Simulation summary

Calculations on the reaction O-H* + Zr(NMe2)4 → O-Zr(NMe2)3* + HNMe2 (first ligand exchange) on hydroxylated α-cristobalite SiO2(101) with 4.9 single silanols per nm² (surface supercell of 1.63 nm²) with ωB97M-V//r2SCAN+rVV10 (remark: not checked against measurements) yield an adsorption energy before reaction (negative if bound) of -1.03 eV, a reaction energy (from the separated reactants to the separated products) of -1.68 eV, a reaction energy (from the separated reactants to the separated products, at the best site found) of -1.94 eV, a reaction energy (from the separated reactants to the adsorbed products, before desorption) of -2.68 eV and a desorption energy of the gaseous product of 1.00 eV. Calculations on the reaction H2(g) + Cl* → H* + HCl(g) (exchange with a surface group; the two bonds swap partners) at a surface Si atom on biaxially strained Cl-covered Si(001)-(2×1), ε = −1.5% (surface supercell of 2.29 nm²) with RPBE//r2SCAN+rVV10 (remark: not checked against measurements) yield an adsorption energy before reaction (negative if bound) of 0.02 eV, a reaction energy (from the separated reactants to the separated products) of 0.46 eV, a reaction energy (from the separated reactants to the adsorbed products, before desorption) of 0.51 eV and a desorption energy of the gaseous product of -0.05 eV. Calculations on the reaction O-H* + MoO2Cl2 → O-MoO2Cl* + HCl (first ligand exchange) on Si0.5Ge0.5(100), with OH on each dimer's Si and H on its Ge, on alternate sides of the row (1.22 nm² cell) with RPBE//r2SCAN+rVV10 (remark: not checked against measurements; one random arrangement of the alloy) yield an adsorption energy before reaction (negative if bound) of 0.22 eV, a reaction energy (from the separated reactants to the separated products) of 0.07 eV, a reaction energy (from the separated reactants to the adsorbed products, before desorption) of 0.01 eV and a desorption energy of the gaseous product of 0.06 eV. With RPBE//r2SCAN+rVV10, we obtain for the etch step (*N)2TiF2 + H2O(g) → (*N)TiF2(OH) + *NH (H2O breaking the Ti-N back bond; once the site has reacted with 1 HF; Ti in place of the reacting Si atom; the site also has a dative bond to *NH2) on β-Si3N4(0001) (NH2: 6.0 nm⁻², NH: 6.0 nm⁻²) (in-plane cell area of 1.50 nm²) (remark: not checked against measurements) an adsorption energy before reaction (negative if bound) of -0.24 eV and a reaction energy (from the separated reactants to the product) of 0.51 eV.